Computed values

At the harmonic transition-state theory on rev-vdW-DF2 level, the reaction acac* + NH3* → Hacac* + NH2* on Co(0001) (Hacac: acetylacetone (enol), acac: acetylacetonate) (remark: this method missed its lab check on barriers) shows a log10 of the forward rate constant in s⁻¹ at 200 °C, per site at unit coverages of 3.1, a log10 of the forward rate constant in s⁻¹ at 300 °C, per site at unit coverages of 4.7, a log10 of the forward rate constant in s⁻¹ at 400 °C, per site at unit coverages of 5.9 and a log10(k$_{rev}$/s⁻¹) at 300 °C, per site at unit coverages of 10.3.

According to harmonic transition-state theory on RPBE//rev-vdW-DF2, the surface dissociation step CH$_{3}$CH* + * → CH$_{2}$CH* + H* on Ni/Si-terminated NiSi(111) has a log10 of the forward rate coefficient in s⁻¹ at 200 °C of -1.2, a log10 of the forward rate coefficient in s⁻¹ at 300 °C of 1.2, a log10 of the forward rate coefficient in s⁻¹ at 400 °C of 2.9 and a log10(k$_{rev}$/s⁻¹) at 300 °C, per site at unit coverages of -4.1.